Calculated properties

formula; symmetry; system; functional; result
Sn3GeSi; No. 160; (0001) plane strained biaxially by -2%; GFN1-xTB (tight binding); "energy relative to the unstrained cell 6.300 meV/atom; mean in-plane stress, positive in tension -1.686 GPa"
K2S2O4ClF; Pm; -3% uniaxial strain along [100]; DFT (PBEsol); "energy relative to the unstrained cell 2.336 meV/atom; uniaxial stress, positive in tension -1.121 GPa"
4H-Ge; -; [1-100]–[0001] shear strain: +1.12%; DFT (PBEsol); "energy relative to the unstrained cell 0.320 meV/atom; shear stress 0.408 GPa"
FeCoPtNi; No. 47; uniaxial strain ∥ [010]: -1%; PET-OMat-S (machine-learned potential); "energy relative to the unstrained cell 0.525 meV/atom; uniaxial stress, positive in tension -1.338 GPa"
TaNbAl6; No. 65; (010) plane strained biaxially by -2.25%; MACE-MPA-0 (machine-learned potential); "energy relative to the unstrained cell 20.41 meV/atom; mean in-plane stress, positive in tension -9.927 GPa"
ZrTa2W3C6; Cm; -1.6% uniaxial strain along [010]; PET-OMat-S (machine-learned potential); "energy relative to the unstrained cell 3.382 meV/atom; uniaxial stress, positive in tension -6.258 GPa"
HfTiO4; Cm; +1% uniaxial strain along [010]; PET-OMat-S (machine-learned potential); "energy relative to the unstrained cell 0.793 meV/atom; uniaxial stress, positive in tension 1.879 GPa"
Ge4Si; No. 74; (010) plane strained biaxially by -2.25%; Tersoff (force field); "energy relative to the unstrained cell 13.41 meV/atom; mean in-plane stress, positive in tension -4.482 GPa"
InGaN2; No. 8; (010) plane strained biaxially by -0.75%; GFN1-xTB (tight binding); "energy relative to the unstrained cell 0.852 meV/atom; mean in-plane stress, positive in tension -1.222 GPa"
Ru5Rh; No. 164; (0001) plane strained biaxially by +2.4%, remaining dimensions unchanged; PET-OMat-S (machine-learned potential); "energy relative to the unstrained cell 31.26 meV/atom; mean in-plane stress, positive in tension 14.04 GPa"
Ge5SSeTe3; No. 8; uniaxial strain ∥ [010]: +1%; DFT (LDA); "energy relative to the unstrained cell 0.619 meV/atom; uniaxial stress, positive in tension 0.839 GPa"
In5P4As; No. 44; uniaxial strain ∥ [010]: -1.5%; SevenNet-l3i5 (machine-learned potential); "energy relative to the unstrained cell 1.675 meV/atom; uniaxial stress, positive in tension -1.330 GPa"
GeSi5N8; Pm; -1% uniaxial strain along [100]; PET-OMat-S (machine-learned potential); "energy relative to the unstrained cell 0.981 meV/atom; uniaxial stress, positive in tension -2.810 GPa"
InAl3Sb4; No. 25; (100) plane strained biaxially by -2.25%, remaining dimensions unchanged; DFT (PBE); "energy relative to the unstrained cell 11.78 meV/atom; mean in-plane stress, positive in tension -2.769 GPa"
HfAgGa2; No. 123; (001) plane strained biaxially by -3%; SevenNet-0 (machine-learned potential); "energy relative to the unstrained cell 10.66 meV/atom; mean in-plane stress, positive in tension -3.367 GPa"
24R-SiC; No. 160; (0001) plane strained biaxially by -3%; Tersoff (force field); "energy relative to the unstrained cell 36.64 meV/atom; mean in-plane stress, positive in tension -19.89 GPa"